* arsenopyrite-type RuSbTe: phonons at Γ and the response to a field (r2SCAN+rVV10) static permittivity, as AMSET was given it 26.4, polar phonon's effective energy 30 meV
* caesium metaphosphate (P2_1/c): phonons at Γ and the response to a field (r2SCAN+rVV10) static permittivity, as AMSET was given it 5.6, polar phonon's effective energy 31 meV
* ordered CuIn0.5Al0.5S2 (I-4): phonons at Γ and the response to a field (r2SCAN) static permittivity, as AMSET was given it 9.3, polar phonon's effective energy 38 meV
* BeAl2SiN4 (I-42m): phonons at Γ and the response to a field (r2SCAN+rVV10) static permittivity, as AMSET was given it 8.5, polar phonon's effective energy 115 meV
* CaSn2O3 (Pnma): phonons at Γ and the response to a field (r2SCAN) static permittivity, as AMSET was given it 15.3, polar phonon's effective energy 53 meV
* PbHfS3 (Pnma), temperature: 300, carriers: electrons, doping: 19: phonons at Γ and the response to a field (r2SCAN+rVV10) static permittivity, as AMSET was given it 25.0, polar phonon's effective energy 26 meV
* wurtzite magnesium telluride: phonons at Γ and the response to a field (r2SCAN+rVV10) static permittivity, as AMSET was given it 7.2, polar phonon's effective energy 36 meV
* uranyl pyrovanadate (P2_1/c): phonons at Γ and the response to a field (r2SCAN) static permittivity, as AMSET was given it 9.5, polar phonon's effective energy 57 meV
* Ag2BeGeO4 (Pc), temperature: 300, bands: hse06, carriers: holes, doping: 19: phonons at Γ and the response to a field (r2SCAN) static permittivity, as AMSET was given it 10.0, polar phonon's effective energy 45 meV
* galenobismutite (PbBi2S4): phonons at Γ and the response to a field (r2SCAN+rVV10) static permittivity, as AMSET was given it 97.9, polar phonon's effective energy 27 meV
* ordered Hg0.5Zn0.5S (R3m): phonons at Γ and the response to a field (r2SCAN+rVV10) static permittivity, as AMSET was given it 13.8, polar phonon's effective energy 24 meV
* BeCdSi2As4 (I-4): phonons at Γ and the response to a field (r2SCAN) static permittivity, as AMSET was given it 12.3, polar phonon's effective energy 39 meV
* Na2GeO3 (Cmc21): phonons at Γ and the response to a field (r2SCAN) static permittivity, as AMSET was given it 5.7, polar phonon's effective energy 59 meV
* B2AsP (I-42d): phonons at Γ and the response to a field (r2SCAN+rVV10) static permittivity, as AMSET was given it 9.2, polar phonon's effective energy 84 meV
* tin(II) selenide (Pnma): phonons at Γ and the response to a field (r2SCAN+rVV10) static permittivity, as AMSET was given it 30.5, polar phonon's effective energy 22 meV
* chalcopyrite AgInS2 (I-42d), temperature: 600, bands: hse06, carriers: electrons, doping: 19: phonons at Γ and the response to a field (r2SCAN) static permittivity, as AMSET was given it 9.7, polar phonon's effective energy 34 meV
* Sr3GeBr2 (Immm): phonons at Γ and the response to a field (r2SCAN) static permittivity, as AMSET was given it 18.6, polar phonon's effective energy 17 meV
* TeSe (P1): phonons at Γ and the response to a field (r2SCAN+rVV10) static permittivity, as AMSET was given it 24.1, polar phonon's effective energy 14 meV
* Y3AlO6 (Cmc2_1): phonons at Γ and the response to a field (r2SCAN) static permittivity, as AMSET was given it 13.2, polar phonon's effective energy 68 meV
* CuBSeS (Cc): phonons at Γ and the response to a field (r2SCAN) static permittivity, as AMSET was given it 9.6, polar phonon's effective energy 53 meV
* 3R-molybdenum(IV) telluride (R3m), temperature: 900, bands: hse06, carriers: holes, doping: 19: phonons at Γ and the response to a field (r2SCAN+rVV10) static permittivity, as AMSET was given it 16.6, polar phonon's effective energy 32 meV
* K2BeSnTe4 (I-42m): phonons at Γ and the response to a field (r2SCAN) static permittivity, as AMSET was given it 10.5, polar phonon's effective energy 18 meV
* AgMg2AlS4 (I-42m): phonons at Γ and the response to a field (r2SCAN) static permittivity, as AMSET was given it 6.9, polar phonon's effective energy 49 meV
* epsilon-lutetium(III) sulfide: phonons at Γ and the response to a field (r2SCAN) static permittivity, as AMSET was given it 14.9, polar phonon's effective energy 38 meV